Simulation summary

the reaction Mo((CH3)3CN)2Cl2* + Si* → Mo((CH3)3CN)2Cl* + SiCl* on Mo(110) precovered with 11.4 Si per nm², 1.75 nm² cell; r2SCAN+rVV10//rev-vdW-DF2 (remark: the same calculation in rev-vdW-DF2 missed its lab check on clean surfaces' barriers; the surface itself rearranges; an adsorbed state may be short-lived); reaction barrier referenced to the separately adsorbed reactants: 0.62 eV
reaction CCHCHCHCHC* + O* → CCHCHCHCC* + OH* on the Ir(100) surface; RPBE//rev-vdW-DF2; reaction barrier referenced to the separately adsorbed reactants: 1.10 eV
reaction Cu(hfac)(cod)* + O* → Cu(cyclo[CH2CH2CHCHCH2CHCHCH])(hfac)* + OH* on Cu(111), cod: 1,5-cyclooctadiene, hfac: hexafluoroacetylacetonate; r2SCAN+rVV10//rev-vdW-DF2 (remark: the same calculation in rev-vdW-DF2 missed its lab check; a lower minimum lies just before the saddle); reaction barrier referenced to the separately adsorbed reactants: 0.50 eV
reaction Pt(Cp)* + O* → Pt(cyclo[CCHCHCHCH])* + OH* on Pt(111); rev-vdW-DF2 (remark: this method missed its lab check); reaction barrier referenced to the separately adsorbed reactants: 1.14 eV
reaction Ru(EtCp)(dmpd)* + O* → Ru(EtCp)* + CH3C(CH2)CHC(CH3)CH2O* on Ru(0001) precovered with 7.5 O per nm², 1.59 nm² cell, dmpd: 2,4-dimethylpentadienyl; rev-vdW-DF2 (remark: this method missed its lab check on clean surfaces' barriers; the barrier may be too low, as DFT didn't follow the whole path; the path may rise further; only an estimate, as no saddle converged); reaction barrier referenced to the separately adsorbed reactants: 3.13 eV
the reaction Rh(EtCp)(chd)* + H* → Rh(chd)* + EtCpH* on Rh(100), EtCpH: 1-ethylcyclopentadiene, chd: 1,3-cyclohexadiene; RPBE//rev-vdW-DF2 (remark: the path may rise further; only an estimate, as no saddle converged); reaction barrier referenced to the separately adsorbed reactants: 0.25 eV
TiBr₄_ads + H_ads → TiBr₃_ads + HBr_ads on the Si-terminated C54-TiSi₂(111) surface pre-covered by 17.6 hydrogen atoms per square nanometre, 1.36 nm² surface supercell; optB88-vdW//rev-vdW-DF2 (remark: the same calculation in rev-vdW-DF2 missed its lab check on clean surfaces' barriers; the surface itself rearranges; an adsorbed state may be short-lived; the layer has a lower arrangement that the search missed; the barrier may be too high, as the path starts above the reactants' lowest state; the layer rearranges into a higher form than its reference, and a lower one may exist; the search may have missed a lower arrangement of the layer; may include a further rebuilding of the surface; the path's real top is probably higher; only an estimate, as no saddle converged); reaction barrier referenced to the separately adsorbed reactants: 2.37 eV
reaction Hf(NH2)CpCl2* + H* → Hf(NH2)CpCl* + HCl* on Hf/N-terminated HfN(100); r2SCAN+rVV10//rev-vdW-DF2 (remark: the same calculation in rev-vdW-DF2 missed its lab check; freeing the products takes more than this barrier; only an estimate, as no saddle converged; a reactant or product has no intact minimum); reaction barrier referenced to the separately adsorbed reactants: 2.46 eV
reaction Ta((CH3)3CN)(N(CH3)2)2(NH2)* + H* → Ta((CH3)3CN)(N(CH3)2)(NH2)* + HN(CH3)2* on N-terminated ε-TaN(10-11); rev-vdW-DF2 (remark: this method missed its lab check); reaction barrier referenced to the separately adsorbed reactants: 1.96 eV
Al(CH₃)₃* + WO₂Cl₂* → Al(CH₃)₃Cl* + WO₂Cl* on W(110); r2SCAN+rVV10//rev-vdW-DF2 (remark: the same calculation in rev-vdW-DF2 missed its lab check; a pose with a barely broken bond is lower; close to its periodic image, so may depend on the cell's size; only an estimate, as no saddle converged; further bonds break past the saddle); reaction barrier referenced to the separately adsorbed reactants: 1.90 eV